Simulation summary

Formula	Symmetry	System	Method	Remark	Principal value of A(⁴⁷Ti) with the smallest magnitude [MHz]	⁴⁷Ti hyperfine matrix eigenvalue with the second-largest absolute value [MHz]	Principal titanium-47 hyperfine parameter of greatest magnitude [MHz]	Core spin-polarisation contribution to the ⁴⁷Ti Fermi contact term [MHz]
HfZrO₄ (hafnium zirconium oxide)	Pc	Al_Zr-Ti_Hf pair, polar orthorhombic phase, Hf and Zr in alternate (001) planes, charge -2, spin 1/2, about C1 symmetry, nucleus: Ti with 6 O at 2.02 to 2.20 Å, part of the defect and with the most spin	HSE06 hybrid DFT	transition-metal guests' couplings missed their lab check; much of the isotropic part may be the PAW potential's error; the orbital term is left out, and may be large	20.8	29.5	77.9	61.3
rutile TiO₂	-	Mo_Ti, charge +1, spin 1/2, about Cs symmetry, nucleus: Ti with 6 O at 1.93 to 2.01 Å, 3.61 Å from the atom with the most spin, mean of 2 alike	HSE06 hybrid DFT	hardly checked against measurements for such a metal; its structure isn't quite that of the measured centre	-2.96	-2.97	-4.30	0.64